Pt2AgCu4Al3 (space group Cm, monoclinic), (010) facet, t_film = 6.3 Å
functional: PBE
E_vac − EF: 4.54 eV

WMoSi4 (space group C2/m, monoclinic), (100) facet, t_film = 7.8 Å
functional: PBEsol
E_vac − EF: 4.52 eV